{"compound": "Ta5W2C7", "space_group": "R-3m", "system": "+1.5% biaxial strain in the (0001) plane", "method": "PET-OMat-S (machine-learned potential)", "energy difference ΔE with respect to the unstrained lattice [meV atom⁻¹]": 7.710, "average in-plane stress (σxx + σyy)/2 (tensile > 0) [GPa]": 7.496}
{"compound": "AlB3N4", "space_group": "P-4m2", "system": "(110) biaxial strain, ε = +1.5%", "method": "PET-OMat-S (machine-learned potential)", "energy difference ΔE with respect to the unstrained lattice [meV atom⁻¹]": 6.001, "average in-plane stress (σxx + σyy)/2 (tensile > 0) [GPa]": 9.026}
{"compound": "Ge3SiO8", "space_group": "P2/m", "system": "(100) biaxial strain, ε = -1%", "method": "rigid-ion Morse (force field)", "energy difference ΔE with respect to the unstrained lattice [meV atom⁻¹]": 3.197, "average in-plane stress (σxx + σyy)/2 (tensile > 0) [GPa]": -5.662}
{"compound": "LiTiV2O6", "space_group": "Cm", "system": "(100) biaxial strain, ε = -2.4%", "method": "PET-OMat-S (machine-learned potential)", "energy difference ΔE with respect to the unstrained lattice [meV atom⁻¹]": 5.785, "average in-plane stress (σxx + σyy)/2 (tensile > 0) [GPa]": -3.670}
{"compound": "ScBi2FeO6", "space_group": "R3", "system": "+2.4% biaxial strain in the (0001) plane", "method": "PET-OMat-S (machine-learned potential)", "energy difference ΔE with respect to the unstrained lattice [meV atom⁻¹]": 12.65, "average in-plane stress (σxx + σyy)/2 (tensile > 0) [GPa]": 5.978}
{"compound": "Cd5SeTe4", "space_group": "R3m", "system": "+1.6% equibiaxial strain in (0001), other strain components zero", "method": "bond-order (force field)", "energy difference ΔE with respect to the unstrained lattice [meV atom⁻¹]": 4.717, "average in-plane stress (σxx + σyy)/2 (tensile > 0) [GPa]": 1.392}
{"compound": "Bi4Te3SSe2", "space_group": "Pm", "system": "-3% axial strain along [001] at fixed cross-section", "method": "GFN1-xTB (tight binding)", "energy difference ΔE with respect to the unstrained lattice [meV atom⁻¹]": 5.402, "uniaxial tensile stress (negative in compression) [GPa]": -2.375}
{"compound": "bismuth monotelluride (BiTe)", "space_group": "P-3m1", "system": "(0001) biaxial strain, ε = -0.8%", "method": "PET-MAD-S 1.6+D3(BJ) (machine-learned potential)", "energy difference ΔE with respect to the unstrained lattice [meV atom⁻¹]": 0.627, "average in-plane stress (σxx + σyy)/2 (tensile > 0) [GPa]": -0.377}
{"compound": "cubic cesium lead fluoride", "system": "(001) biaxial strain, ε = +1.5%", "method": "PBE+D3", "energy difference ΔE with respect to the unstrained lattice [meV atom⁻¹]": 3.012, "average in-plane stress (σxx + σyy)/2 (tensile > 0) [GPa]": 1.339}
{"compound": "cubic scandium nitride", "system": "strained +3.38% in shear between [110] and [001]", "method": "PET-OMat-S (machine-learned potential)", "energy difference ΔE with respect to the unstrained lattice [meV atom⁻¹]": 6.645, "τ_shear [GPa]": 5.472}
{"compound": "RbKRe4As4", "space_group": "C2/m", "system": "+1.5% biaxial strain in the (010) plane", "method": "SevenNet-0 (machine-learned potential)", "remark": "doubtful: it relaxed to a cell whose proportions differ from the given one's by over 8%", "energy difference ΔE with respect to the unstrained lattice [meV atom⁻¹]": 1.283, "average in-plane stress (σxx + σyy)/2 (tensile > 0) [GPa]": 0.556}
{"compound": "Cd4SSe2Te", "space_group": "Pmm2", "system": "uniaxial [010] strain of -2%", "method": "optB88-vdW", "energy difference ΔE with respect to the unstrained lattice [meV atom⁻¹]": 1.445, "uniaxial tensile stress (negative in compression) [GPa]": -0.797}
{"compound": "BiInGa2O6", "space_group": "R3", "system": "strained +1.2% in shear between [1-100] and [0001]", "method": "PBE", "energy difference ΔE with respect to the unstrained lattice [meV atom⁻¹]": 0.282, "τ_shear [GPa]": 0.607, "orientationally averaged effective hole mass (harmonic average) [m₀]": 2.188}
{"compound": "TaWNi6", "space_group": "P-6m2", "system": "-2.4% equibiaxial strain in (0001), other strain components zero", "method": "PET-OMat-S (machine-learned potential)", "energy difference ΔE with respect to the unstrained lattice [meV atom⁻¹]": 27.02, "average in-plane stress (σxx + σyy)/2 (tensile > 0) [GPa]": -15.96}
{"compound": "CoNiCu", "space_group": "Imm2", "system": "strained +3.6% in shear between [010] and [100]", "method": "EAM (force field)", "energy difference ΔE with respect to the unstrained lattice [meV atom⁻¹]": 4.837, "τ_shear [GPa]": 3.807}
{"compound": "Zn3S2Se", "space_group": "P3m1", "system": "(0001) biaxial strain, ε = +3%", "method": "PET-OMAD-S (machine-learned potential)", "energy difference ΔE with respect to the unstrained lattice [meV atom⁻¹]": 15.69, "average in-plane stress (σxx + σyy)/2 (tensile > 0) [GPa]": 3.969}
{"compound": "FeCoB2", "space_group": "Pmn21", "system": "+1.5% biaxial strain in the (001) plane", "method": "PET-OMat-S (machine-learned potential)", "energy difference ΔE with respect to the unstrained lattice [meV atom⁻¹]": 5.047, "average in-plane stress (σxx + σyy)/2 (tensile > 0) [GPa]": 6.715}
{"compound": "CuPbF6", "space_group": "P-1", "system": "+1.5% shear strain between [001] and [100]", "method": "MACE-MPA-0+D3(BJ) (machine-learned potential)", "energy difference ΔE with respect to the unstrained lattice [meV atom⁻¹]": 0.440, "τ_shear [GPa]": 0.660}
{"compound": "CuBiOTe", "space_group": "P4/nmm", "system": "(001) biaxial strain, ε = -0.5%", "method": "r2SCAN", "energy difference ΔE with respect to the unstrained lattice [meV atom⁻¹]": 0.486, "average in-plane stress (σxx + σyy)/2 (tensile > 0) [GPa]": -0.684}
{"compound": "NASICON-type RbSn2P3O12", "system": "uniaxial [0001] strain of +1.6%", "method": "PET-MAD-S 1.6 (machine-learned potential)", "energy difference ΔE with respect to the unstrained lattice [meV atom⁻¹]": 1.462, "uniaxial tensile stress (negative in compression) [GPa]": 2.193}
{"compound": "RuNiAl3", "space_group": "I4mm", "system": "(110) biaxial strain, ε = -1%", "method": "SevenNet-l3i5 (machine-learned potential)", "energy difference ΔE with respect to the unstrained lattice [meV atom⁻¹]": 1.955, "average in-plane stress (σxx + σyy)/2 (tensile > 0) [GPa]": -2.367}
{"compound": "InGaAs2", "space_group": "P3m1", "system": "(0001) biaxial strain, ε = +1.6%", "method": "r2SCAN", "energy difference ΔE with respect to the unstrained lattice [meV atom⁻¹]": 5.532, "average in-plane stress (σxx + σyy)/2 (tensile > 0) [GPa]": 2.101}
{"compound": "AlBN2", "space_group": "Cm", "system": "(001) biaxial strain, ε = -1%", "method": "PW91", "energy difference ΔE with respect to the unstrained lattice [meV atom⁻¹]": 2.958, "average in-plane stress (σxx + σyy)/2 (tensile > 0) [GPa]": -5.471}
{"compound": "hafnium titanate (HfTiO4)", "space_group": "P2_1/c", "system": "uniaxial [100] strain of -2%", "method": "PBEsol", "energy difference ΔE with respect to the unstrained lattice [meV atom⁻¹]": 2.538, "uniaxial tensile stress (negative in compression) [GPa]": -3.530}